Simulation summary

formula  method  remark  migration barrier of the interstitial B [eV]
B impurity diffusion in bulk bcc-Mo  RPBE  the same calculation in r2SCAN missed its lab check  1.20
transgranular (lattice) diffusion of B in fcc Rh  PBEsol  the same calculation in r2SCAN missed its lab check  2.31